Zn2SeTe in P3m1, No. 156, neutral Se(i), +3% biaxial (0001) strain, 36-atom supercell, elemental reference states by optB88-vdW (remark: doubtful: it includes the strain energy of another functional's geometry) -> E_form 1.81 eV
krutaite (CuSe2), neutral V(Se), Se-rich limit, 24-atom supercell by PET-MAD-S 1.6 (machine-learned potential) -> E_form 0.97 eV
AlTlSSe in R3m, No. 160, neutral Al(Se), 28-atom cell, μi = μi(pure element) by PET-OMat-S (machine-learned potential) -> E_form 3.06 eV
HfZrO4 in Pc, neutral Hf interstitial, 24-atom cell, from the pure elements by optB88-vdW (remark: doubtful: it includes the strain energy of another functional's geometry) -> E_form 4.49 eV
PtSeTe in P3m1, No. 156, neutral V(Te), 27-atom cell, μi = μi(pure element) by PBE+D3(BJ) -> E_form 2.54 eV
monoclinic TaLaO4 in P21/c, No. 14, neutral V(O) (site 3 of 4), 24-atom cell, μi = μi(pure element) by MACE-MPA-0+D3(BJ) (machine-learned potential) -> E_form 6.82 eV
Tl4GeSnF12 in P-3m1, No. 164, neutral Cu(i), 36-atom cell, μi = μi(pure element) by vdW-DF-cx (remark: doubtful: it includes the strain energy of another functional's geometry) -> E_form 3.88 eV
orthorhombic SnAg3, neutral Ag(Sn), Ag-rich limit, 32-atom supercell by MACE-MPA-0 (machine-learned potential) -> E_form 0.03 eV
WMoSe2Te2 in P3m1, neutral W-on-Mo antisite, 24-atom cell, from the pure elements by LDA (remark: doubtful: it includes the strain energy of another functional's geometry) -> E_form 0.47 eV
ScZnAlO4 in Imma, neutral Al-on-Sc antisite, 28-atom cell, from the pure elements by PET-OMat-S (machine-learned potential) -> E_form 0.93 eV
Nb2SSe3 in P3m1, No. 156, neutral V(Se) (site 1 of 3), 24-atom cell, μi = μi(pure element) by PBE+D3(BJ) -> E_form 2.47 eV
SnSi7Ge8 in P1, No. 1, neutral V(Si) (site 5 of 7), 32-atom cell, μi = μi(pure element) by PBEsol (remark: doubtful: it includes the strain energy of another functional's geometry) -> E_form 2.38 eV
Ge3Si7 in C2, No. 5, neutral V(Ge) (site 2 of 2), Ge-rich limit, 40-atom supercell by MACE-MPA-0 (machine-learned potential) -> E_form 2.56 eV
W2SSe3 in P-6m2, neutral Se-on-W antisite (site 1 of 3), 36-atom cell, from the pure elements by PBE+D3(BJ) -> E_form 4.89 eV
B20 CoSi, neutral V(Si), Si-rich limit, 32-atom supercell by r2SCAN -> E_form 2.16 eV
TiMoS4 in P-6m2, neutral S vacancy (next to 3 Ti), 24-atom cell, from the pure elements by r2SCAN+D3(BJ) -> E_form 1.66 eV
Mg3ICl5 in P31m, No. 157, neutral Mg(Cl) (site 1 of 2), 27-atom cell, μi = μi(pure element) by PET-OMat-S+D3(BJ) (machine-learned potential) -> E_form 5.21 eV
Zn7HgS6Se2 in Cm, No. 8, neutral V(S) (site 6 of 6), 32-atom cell, μi = μi(pure element) by PBE -> E_form 3.43 eV
body-centered tetragonal ZnO, neutral O(i), (001) biaxial strain ε = +3%, 32-atom cell, O-rich limit by SevenNet-0 (machine-learned potential) -> E_form 1.50 eV
Si6C5Ge in P31m, No. 157, neutral V(C) (site 2 of 2), 36-atom cell, μi = μi(pure element) by r2SCAN (remark: doubtful) -> E_form 3.62 eV
Al2PAs in P3m1, No. 156, neutral H(i), 48-atom cell, μi = μi(pure element) by AM05 (remark: doubtful: it includes the strain energy of another functional's geometry) -> E_form 1.89 eV
Zr2CN in P-3m1, No. 164, neutral V(Zr) (next to 3 C and 3 N), 36-atom cell, μi = μi(pure element) by SCAN (remark: doubtful: it includes the strain energy of another functional's geometry) -> E_form 6.02 eV
TlInTe5 in I-4, neutral Tl interstitial, 28-atom cell, from the pure elements by PBEsol (remark: doubtful) -> E_form 0.38 eV
Ti3Ta3C4Si2 in P3m1, neutral Si interstitial, 48-atom cell, from the pure elements by MACE-MPA-0 (machine-learned potential) -> E_form 1.29 eV
Cd3MgSe2Te2 in Pm, No. 6, neutral Te(i), 32-atom cell, μi = μi(pure element) by PET-OMAD-S+D3(BJ) (machine-learned potential) -> E_form 1.43 eV
MoW2Si6 in C222, No. 21, neutral V(W), 36-atom cell, μi = μi(pure element) by PBE -> E_form 2.18 eV
4H-Ge, neutral V(Ge) (site 1 of 2), 32-atom cell, μi = μi(pure element) by SevenNet-0 (machine-learned potential) -> E_form 1.07 eV
Mo2W2Te5SSe2 in Cm, No. 8, neutral V(Te) (site 5 of 5), 24-atom cell, μi = μi(pure element) by r2SCAN+rVV10 -> E_form 2.46 eV
In3As2Sb in P1, No. 1, neutral V(In) (site 5 of 6), 24-atom cell, μi = μi(pure element) by BLYP (remark: doubtful: it includes the strain energy of another functional's geometry) -> E_form 2.45 eV
WK2Cl6 in Fm-3m, No. 225, neutral V(K), 36-atom cell, μi = μi(pure element) by PBEsol -> E_form 2.62 eV
NbS2Cl2 in C2/m, No. 12, neutral Nb(i), 30-atom cell, μi = μi(pure element) by PBE+D3(BJ) -> E_form 0.26 eV
Nb5Ta3N8 in Pm, No. 6, neutral V(N) (site 3 of 4), 32-atom cell, μi = μi(pure element) by PET-OMAD-S (machine-learned potential) -> E_form 2.31 eV